DFT results

Cs8In2O7 (space group P21/c)
functional: r²SCAN+rVV10
bulk modulus: 35 GPa

NaHf2VF11 (space group C2/m)
functional: HSE06
theoretical band gap: 4.06 eV

MgMnV5O12 (space group P1)
functional: r²SCAN+U
electron effective mass: 3.60 electron masses

(NH3OH)2SiF6·2H2O (space group C2/c)
functional: r²SCAN+SOC
valence spin splitting: 0.00 meV
valence spin splitting coefficient α: 0.00 eV Å
conduction spin splitting: 0.00 meV
conduction spin splitting coefficient α: 0.00 eV Å

Sn2AsSe (space group R-3m)
functional: r²SCAN+rVV10
formation energy: -0.23 eV per atom

double perovskite Ba2ScSbO6
functional: r2SCAN
volume: 13.9 Å³ per atom

ordered Ge0.125Si0.875O2 (space group P3121)
functional: r2SCAN
electrons per atom (filled shells, Ge 4s): 0.5
band centre from the valence band top (filled shells, Ge 4s): -7.95 eV
electrons per atom (filled shells, Ge 4p): 1.0
band centre from the valence band top (filled shells, Ge 4p): -4.42 eV
electrons per atom (filled shells, Si 3p): 0.9
band centre from the valence band top (filled shells, Si 3p): -4.44 eV

Ni8ZnSi2 (space group Immm)
functional: r2SCAN
interband ε2 (0.5 eV): 92
interband ε2 (0.75 eV): 61
interband ε2 (1 eV): 55
interband ε2 (1.25 eV): 42
interband ε2 (1.5 eV): 33
interband ε2 (2 eV): 18

K2MgZrMo4O16 (space group C2/m)
functional: r2SCAN
formation energy: -2.47 eV per atom

YSc2Ga9 (space group P4/mmm)
functional: r2SCAN
absorption of a small sphere in water (400 to 700 nm): 9.6 μm²/μm³
absorption of a small sphere in water (700 to 1350 nm): 3.8 μm²/μm³

ScHfZr2P4 (space group P2/m)
functional: r2SCAN
states at the Fermi level: 0.40 per eV per atom

NiAlAtO6 (space group P42nm)
functional: r²SCAN+U
mean Bader basin volume (Ni): 8.3 Å³
mean Bader basin volume (Al): 3.3 Å³
mean Bader basin volume (At): 11.5 Å³
mean Bader basin volume (O): 12.3 Å³